First-principles data

crystal, space group, system, theory, remark, result
hexagonal La2O3, -, "La-site Ni, net spin 2 μB at charge -1 and 1 μB at charge -2, in a metastable form at charge -1", r2SCAN, it has rearranged away from the named sites; this method missed its lab check, ε(2-/-) − E_v 2.51 eV; E_c − ε(2-/-) 1.72 eV
AlN, -, "Al-site Ga adjacent to the Al vacancy, net spin 1 μB at charge -2 and 0 μB at charge -3, in a metastable form at charge -2", HSE06, -, ε(3-/2-) − E_v 2.84 eV; E_c − ε(3-/2-) 2.75 eV
MgAl2O4 spinel, -, Mg-site Bi, HSE06, "spin-orbit coupling matters here, and is left out; the carriers may be the host's own; a charge may not be stable; the host's gap may be too narrow", ε(2+/3+) − E_v 0.78 eV; E_c − ε(2+/3+) 6.40 eV
HfZrO4, "Pc, no. 7", "Hf-site Au, net spin 0 μB at charge +1 and 1 μB at charge 0", HSE06, -, ε(0/+) − E_v 1.34 eV; E_c − ε(0/+) 4.28 eV